- orthorhombic Y₂WN₄ (space group Pnma): r2SCAN V/N 15.4 A^3/atom
- tetragonal BaCdSbCl (space group P4/nmm): r2SCAN V/N 30.6 A^3/atom
- trigonal YbSiBr₆ (space group P3̄): r2SCAN+rVV10 V/N 35.7 A^3/atom
- monoclinic Ni₆Ir (space group C2/m): r2SCAN V/N 11.2 A^3/atom